Q: What does r2SCAN give for the 18 O atoms (those within 4 Å of the defect) at an O vacancy holding two H (charge 0; as two H on metals; the missing O was bonded to 2 In and 1 Ga; nearest metals Ga at 1.9 Å, In at 2.0 Å, In at 2.5 Å, Zn at 3.1 Å and Ga at 3.4 Å) in a-InGaZnO4 (cooling rate 3 K/ps) (remark: not checked against measurements; a learned potential made the glass)?
A: The mean initial-state O 1s binding-energy shift (relative to the same atoms without the defect) is -0.01 eV.